Crystal; Space group; Method; Remark; Enthalpy of mixing ΔH_mix from the P3m1 end members InAl2As2P and InGa2As2P [meV atom⁻¹]
In2AlGa3As4P2; Cm; DFT-LDA; doubtful: it includes the strain energy of another functional's geometry; -3.035